Calculations on the adsorbed product of the step TaCl5 → TaCl4* + Cl* on clean Ru(0001) (adsorbate coverage of 0.99 per nm²) with r²SCAN on r²SCAN+rVV10 geometries (remark: the product may have lower forms) yield a work function of the adsorbate-covered surface of 5.02 eV.
With r²SCAN on r²SCAN+rVV10 geometries, we obtain for reacted InCl3 (split into Cl2In (on Co and Si) and Cl (on Co and Si)) on bare CoSi2(111), ending in a Si-Co-Si trilayer (coverage 0.91 per nm²) (remark: other products may be lower) a work function of the adsorbate-covered surface of 5.44 eV.
Calculations on intact adsorbed SiH3 on bare, unpassivated (110) NiAl (adsorbate coverage of 1.08 per nm²) with r²SCAN on r²SCAN+rVV10 geometries yield a work function of the adsorbate-covered surface of 4.71 eV.
With r²SCAN on r²SCAN+rVV10 geometries, we obtain for intact adsorbed NF3 on bare, unpassivated (110) RuAl (adsorbate coverage of 1.00 per nm²) (remark: at best metastable, as a reacted form is lower) a work function of the adsorbate-covered surface of 4.96 eV.
Calculations on intact adsorbed HNMe2 on TiN(111), with a full layer of O in the places of the next N, and H on one O in three (coverage 1.08 per nm²) with r²SCAN on r²SCAN+rVV10 geometries (remark: an idealized termination; at best metastable, as a reacted form is lower) yield a work function of the adsorbate-covered surface of 2.33 eV.
With r²SCAN on r²SCAN+rVV10 geometries, we obtain for intact adsorbed BuNH2 on O(2×1)/Mo(110) with threefold-hollow adsorption at θ_O = 0.5 (adsorbate coverage of 0.89 per nm²) a work function of the adsorbate-covered surface of 4.06 eV.
With r²SCAN on r²SCAN+rVV10 geometries, we obtain for intact adsorbed HfCp(NMe2)3 on Ir(111), with a quarter layer of O in fcc hollows (2×2) (coverage 0.98 per nm²) a work function of the adsorbate-covered surface of 4.09 eV.
With r²SCAN on r²SCAN+rVV10 geometries, we obtain for reacted SiCl2 (split into ClSi (on Rh) and Cl (on Rh)) on clean Rh(111) (adsorbate coverage of 1.01 per nm²) (remark: other products may be lower) a work function of the adsorbate-covered surface of 5.21 eV.
With r²SCAN on r²SCAN+rVV10 geometries, we obtain for intact adsorbed PH3 on clean Al(111) (adsorbate coverage of 0.91 per nm²) a work function of the adsorbate-covered surface of 3.51 eV.
With r²SCAN on r²SCAN+rVV10 geometries, we obtain for reacted TiCl4 (split into Cl2Ti (on W) and 2 × Cl (on W)) on bare W(110) (coverage 0.88 per nm²) (remark: other products may be lower) a work function of the adsorbate-covered surface of 4.45 eV.
Calculations on reacted Pt(MeCp)Me3 (split into C7H10Pt (on Co) and 2 × CH3 (on Co)) on bare Co(0001) (coverage 1.19 per nm²) with r²SCAN on r²SCAN+rVV10 geometries (remark: other products may be lower) yield a work function of the adsorbate-covered surface of 3.75 eV.
With r²SCAN on r²SCAN+rVV10 geometries, we obtain for reacted hexafluorobutadiene (split into C4F3 (on Si and Ti) and 3 × F (on Ti)) on bare C54-TiSi2(001) (coverage 0.64 per nm²) (remark: the thin slab distorts; the surface is metastable, as it has a lower form; other products may be lower) a work function of the adsorbate-covered surface of 4.86 eV.